- Sc3GeS2 in Immm: r2SCAN 300 K resistivity of 8-nm-wide square nanowires from r2SCAN, corrected for spin-orbit interaction where applicable 30.1 micro-ohm cm, r2SCAN Drude scattering time τ of electrons at 300 K, including any SOC correction 15.3 fs, phonon-limited resistivity at 77 K from the Ziman formula (r2SCAN, including any spin-orbit correction) 1.77 micro-ohm cm, plasma energy ħω_p calculated with r2SCAN, including any SOC shift 4.14 eV, d ln ρe-ph/dT at T = 300 K (r2SCAN, SOC-corrected where applicable) 0.393 % per K, ρ_max/ρ_min over directions (r2SCAN, SOC-corrected where applicable) 1.19